First-principles data

Task: estimate the r2SCAN meta-GGA result for orthorhombic GaAl2N3 (space group C222, #21).
Answer: average electron effective mass 0.30 m₀

Task: estimate the DFT (PBEsol) result for ScHfFe4 (space group F-43m) (+3% biaxial strain in the (110) plane, other dimensions held).
Answer: DOS within ~0.2 eV of E_F 0.704 states/eV per atom, spin polarisation of the electronic states near the Fermi level 14.48 %, largest local spin magnetic moment μ_spin 1.832 μ_B and mean biaxial stress (tension positive) 9.969 GPa

Task: estimate the SevenNet-l3i5 (machine-learned potential) result for trigonal In2GaPAs2 (space group P3m1, #156) (+3% uniaxial deformation along [0001], cell otherwise fixed).
Answer: elastic strain energy 7.264 meV per atom and uniaxial stress (+ tensile, − compressive) 2.843 GPa

Q: What does DFT (PBE) give for tetragonal YCo2Si2 (space group I4/mmm, #139)?
A: The DOS within ~0.2 eV of E_F is 0.582 states/eV per atom.

Task: estimate the r2SCAN meta-GGA result for hexagonal GeHfO4 (space group P63mc, #186) (remark: without LO-TO splitting).
Answer: highest optical phonon frequency at Γ 1033 cm⁻¹

Q: What does r2SCAN+rVV10 give for a sheet of Sn3ZnO4 (isotropic in-plane strain of +3%) (remark: doubtful)?
A: The VBM depth below vacuum is 5.50 eV.

Task: estimate the PET-OMAD-S (machine-learned potential) result for trigonal Ge5Sn7 (space group P3m1, #156).
Answer: lowest zone-centre optic mode frequency (negative when imaginary) 20.48 cm⁻¹

Task: estimate the DFT-LDA result for tetragonal ordered CuGa0.5Al0.5S2 (space group I-4, #82).
Answer: atomic volume 18.0 Å³/atom